First-principles data

Ti2Ag (I4/mmm), Y substituting for Ti, 1 in 18 by r2SCAN+SOC → substitutional energy 0.76 eV
chalcopyrite-type CuPN2, arsenic on the nitrogen site, on 1 of 20 sublattice sites by r2SCAN (remark: doubtful: the cell isn't fully relaxed) → substitutional energy 3.42 eV
Bi3SbSe3Te3 (Cm, no. 8), hafnium on the bismuth site (site 2 of 3), on 1 of 9 sublattice sites by HSE06+D3(BJ) → substitutional energy -1.83 eV
Ti3Zn2Ga (C2/m), Si substituting for Ga, 1 in 6 by r2SCAN → substitutional energy -0.28 eV